formula	space group	case	method	remark	result
CV2	P-3m1, trigonal	+1.2% uniaxial strain along [11-20]	HISS	doubtful: the cells may differ in a second way, such as a distortion that only some of them made, so their differences needn't come from the stated change	density of states within about 0.2 eV of the Fermi level 0.237 states/eV per atom; mean Fermi velocity 5.549 10⁵ m/s; energy relative to the unstrained cell -8.741 meV/atom; uniaxial stress, positive in tension -3.952 GPa
WO3	P-421m	-2.25% biaxial strain in the (100) plane, other dimensions held	vdW-DF-C09	-	mean in-plane stress, positive in tension 0.514 GPa
La2NbAsO8	I-4m2	+1% biaxial strain in the (100) plane	GGA-PBEsol	-	energy relative to the unstrained cell 2.546 meV/atom; mean in-plane stress, positive in tension 2.566 GPa
Ag3Pt	Pm-3m, cubic	-	GGA-PBEsol	-	volume 16.1 Å³/atom
AsCu3S4	P-43m, cubic	+2.4% biaxial strain in the (001) plane	HSE	-	lowest optical phonon at the zone centre (negative if imaginary) 64.14 cm⁻¹
Pd4Se	P-42_1c, tetragonal	+3.6% uniaxial strain along [001], other dimensions held	PET-OMAD-S (machine-learned potential)	-	energy relative to the unstrained cell 10.43 meV/atom; uniaxial stress, positive in tension 5.654 GPa
Sc3Ir2Ga	P4/mmm	-	HSE	-	calculated band gap 0.00 eV
TiZnZr4	P4/mmm, tetragonal	-	WC	-	density of states within about 0.2 eV of the Fermi level 1.281 states/eV per atom
barium gallate	Ama2, orthorhombic	-	r²SCAN	-	density 5.122 g/cm³; mean distance to the nearest neighbour 1.957 Å; lattice constant a 8.887 Å; lattice constant b 9.323 Å; lattice constant c 5.334 Å; mean distance from Ga to its 4 nearest neighbours 1.839 Å
AuCaP	Cmcm, orthorhombic	-	GGA-PBEsol	-	highest zone-centre vibration of the computed cell 331.1 cm⁻¹
Nb4B2SnSe	P-6m2	on the lattice of Nb4B2SnS	HSE	-	calculated band gap 0.00 eV
Be3Se5TeZn3	Cm, monoclinic	-	GGA-PBEsol	doubtful: it relaxed to a cell whose proportions differ from the given one's by over 8%	static dielectric constant 9.5